DFT results

Crystal & Symmetry & Theory & Remark & Volume per atom [Å3/atom] \\
\hline
HgLiC₁₂ & P6/mmm & RPBE & doubtful: it relaxed to a cell whose proportions differ from the given one's by over 8% & 15.5 \\
D022 Al₃Ti & - & EAM (force field) & doubtful: it relaxed to a cell whose proportions differ from the given one's by over 8% & 17.1 \\